HSE06 predicts that the (100) face of As2Cu2Sr in #129 (d_slab = 8.5 Å) (remark: doubtful: it includes the strain energy of another functional's geometry) has a surface energy γ of 0.81 J/m². OFR2 gives a substitutional platinum impurity at the nickel site in Fe2Hf3Ni in #123 (1-in-4 replacement) (remark: doubtful: the average over energy may be far from the value at the Fermi level itself, and can even change the other way) an electronic DOS in a window of about ±0.4 eV centered on the Fermi energy of 0.770 states/eV per atom. r²SCAN predicts that a neutral Cu-on-Cr antisite in Cu4CrSe4 in I-42m (36-atom cell) has an average outward breathing displacement of the defect's nearest neighbours of 0.055 Å and a largest displacement of a host atom of 0.089 Å. r2SCAN+rVV10 gives the (110) face of BeH2 in #122 (d_slab = 11.1 Å) a surface energy γ of 1.04 J/m². HSE06 gives the (10-10) face of As2FeNb6 in #189 (d_slab = 18.3 Å) (remark: doubtful: it includes the strain energy of another functional's geometry) a surface energy γ of 1.83 J/m². HSE06+D3(BJ) predicts that Bi substituting for Se (site 1 of 4) in 6R-TaSe2 in R3m (1 in 16) (remark: doubtful: the cells may differ in a second way, such as a distortion that only some of them made, so their differences needn't come from the stated change) has an electronic DOS in a window of about ±0.4 eV centered on the Fermi energy of 0.389 states/eV per atom. r²SCAN predicts that a neutral vacant gallium site (5-fold site) in Ga6Sr in #123 (28-atom simulation cell, Ga-rich chemical potentials) (remark: doubtful: it includes the strain energy of another functional's geometry) has a ΔE_f of 1.00 eV. HSEsol predicts that a substitutional nickel impurity at the gold site (site 2 of 3) in Au4Ga3Y2Zn in #21 (1-in-12 replacement) has an electronic DOS in a window of about ±0.4 eV centered on the Fermi energy of 0.391 states/eV per atom. optPBE-vdW predicts that a substitutional magnesium impurity at the indium site in InTi2 in #63 (1-in-12 replacement) has an electronic DOS in a window of about ±0.4 eV centered on the Fermi energy of 1.193 states/eV per atom. DD-r2SCANH+SOC predicts that Lu3ScC3 in Cc has a calculated bandgap of 1.10 eV. rVV10 gives Cl substituting for F in KCuF3 in Pm-3m (16.7% Cl) an electronic DOS in a window of about ±0.4 eV centered on the Fermi energy of 0.319 states/eV per atom. PBEsol gives a substitutional lead impurity at the barium site in cubic double perovskite Ba2O6ReZn (1-in-8 replacement) a total spin moment m_s of the cell of 4 μB and a largest atomic spin magnetic moment of 0.488 μB. r²SCAN predicts that C substituting for B in Sc2VIr5B2 in P4/mbm (1 in 8) has an a-axis lattice constant of 9.319 Å, a lattice parameter c of 3.097 Å, a ⟨d⟩ from the doped site to its 6 NNs of 2.195 Å and a ΔV_atom/V_atom of -0.067 %. PBEsol gives Cr6Ge6Zr in #191 a bulk elastic modulus of 194 GPa. optB88-vdW gives a substitutional nickel impurity at the copper site (site 1 of 4) in Au2Cu4PdSn5 in #156 (1-in-12 replacement) (remark: doubtful: it includes the strain energy of another functional's geometry) an energy of substitution of -0.42 eV. HSE06 predicts that the (101) face of CuIr4 in #87 (d_slab = 6.4 Å) has a calculated bandgap of 0.00 eV. LDA gives the (100) face of CuSbTe in #62 (d_slab = 12.8 Å) an EA of 4.22 eV. HSE06 predicts that a substitutional selenium impurity at the silicon site in wurtzite-stannite CdCu2S4Si (1-in-4 replacement) has an a-axis lattice constant of 7.661 Å, a lattice parameter b of 6.574 Å, a lattice parameter c of 6.329 Å, a ⟨d⟩ from the doped site to its 4 NNs of 2.406 Å and a ΔV_atom/V_atom of 2.218 %. r²SCAN predicts that a neutral Sr vacancy (site 1 of 7) in BaSr15 in P4/mmm (32-atom cell) has an average outward breathing displacement of the defect's nearest neighbours of -0.034 Å and a largest displacement of a host atom of 0.071 Å. r²SCAN gives the (0001) surface of MnCo3 in R-3m (9.9 Å film) (remark: doubtful: the result may owe much to the strain of another method's geometry) a net spin moment of 2.09 μB per atom. HSE06 gives a neutral native carbon interstitial in C2NbTa in #187 (32-atom host supercell) an electronic DOS in a window of about ±0.4 eV centered on the Fermi energy of 0.282 states/eV per atom. r2SCAN-L predicts that the (110) face of Ag2Cu7 in #71 (d_slab = 8.4 Å) has a work function of 4.57 eV. vdW-DF3-opt2 gives Hf3S4SeTe in Cm a cell volume per atom of 24.0 Å³/atom. AM05 predicts that AuIn4Ni in #123 (remark: doubtful: it includes the strain energy of another functional's geometry) has a heat of formation of -0.12 eV/atom.